Calculated properties

Task: estimate the LDA result for AgCu4 (P4/nmm).
Answer: electronic density of states near the Fermi level (within about 0.4 eV) 0.297 states/eV per atom

Task: estimate the r²SCAN result for La2SbTe3 (P4/nmm).
Answer: mean atomic volume 32.0 A^3/atom

Q: What does HSE06 give for Ba2Pt8As (Cm)?
A: The electronic density of states near the Fermi level (within about 0.4 eV) is 0.356 states/eV per atom.

Q: What does r²SCAN give for neutral oxygen at an interstitial site in Y3ZnAl2 (P4/mmm) (relative to the pure elements, supercell of 24 atoms)?
A: The E_form is -5.19 eV.

Task: estimate the LDA result for a (110) film of Hf2NbGa (roughly 7 Å in thickness, outermost Ga sites occupied by Zn).
Answer: WF 4.52 eV

Q: What does PET-OMat-S (machine-learned potential) give for a bismuth dopant on an indium site (site 2 of 2) in super-Cmcm indium antimonide (site fraction 1/12) (remark: doubtful: this method may have relaxed the cell to another structure than the given one)?
A: The substitutional energy is 0.29 eV.

Task: estimate the HSE06 result for SrCuP(11-20) (P-6m2) (film 10.1 angstroms in thickness).
Answer: valence band maximum below the vacuum level 3.41 eV

Q: What does vdW-DF3-opt1 give for BaIr2GaSn(100) (P4/nmm) (film 8.9 angstroms in thickness) (remark: doubtful: it includes the strain energy of another functional's geometry)?
A: The γ_surf is 1.13 J/m^2.